Computed values

When Rb₂InBiBr₅Cl (space group P1, #1) is calculated with DFT-HSE06, the ⟨d_NN⟩ for Br is 2.874 Å.
We ran DFT-HSE06 on Cs₂GeF₂Br₃Cl (space group Fmm2, #42) and found that its ⟨d_NN⟩ for Br is 2.485 Å.
When RbLiH₂Br₃Cl (space group P1, #1) is calculated with DFT-PBEsol, the ⟨d_NN⟩ for Br is 1.750 Å.
When Cs₂CeIBr₅ (space group Cm, #8) is calculated with DFT-r2SCAN, the ⟨d_NN⟩ for Br is 2.784 Å and the ⟨d_NN⟩ for I is 3.029 Å.
We ran DFT-r2SCAN on Ba₂H₂BrCl₃ (space group Pm, #6) and found that its ⟨d_NN⟩ for Br is 3.210 Å and its ⟨d_NN⟩ for Cl is 2.922 Å.
We ran r2SCAN+rVV10 on W₂O₃I₂Br₂ (space group P1, #1) and found that its ⟨d_NN⟩ for Br is 2.557 Å.
We ran DFT-HSE06 on Cs2GeF2Br2Cl2 (space group Fmmm) and found that its ⟨d_NN⟩ for Br is 2.477 Å.
When K₂SBr₃Cl₃ (space group Fmm2, #42) is calculated with DFT-HSE06, the ⟨d_NN⟩ for Br is 2.470 Å.